crystal & space group & case & method & remark & formation energy [eV per atom] \\
\hline
Cd1 Pb1 Se1 Te1 & No. 160 & - & r2SCAN & - & -0.54 \\
TaTiNb2Re4 & P2/m & 1 + 1 superlattice & PBEsol & - & -0.23 \\
Al1 P1 S2 Se2 & No. 81 & - & PBE+D3(BJ) & - & -0.50 \\
C1 N1 Ta1 W1 & No. 156 & 1/1 superlattice & PBE & doubtful: it includes the strain energy of another functional's geometry & -0.07 \\